First-principles data

| Crystal | Symmetry | Method | min. optical phonon freq. at Γ (imag. as negative) [cm⁻¹] |
|---|---|---|---|
| ordered Al₀.₆Ga₀.₄Sb₀.₄As₀.₆ | Cm | PET-OMAD-S (machine-learned potential) | 52.45 |